Simulation summary

rock-salt NaCl (space group Fm-3m), (110) surface, 10.1 Å film by DFT (PBE) → computed band gap 4.3 eV [observed: bulk NaCl (rock salt, Fm-3m): band gap 8.75 eV (mostly low-temperature values)]
orthorhombic PbSr (space group Cmcm), (010) surface, 6.1 Å thick by DFT (PBEsol) → computed band gap 0.0 eV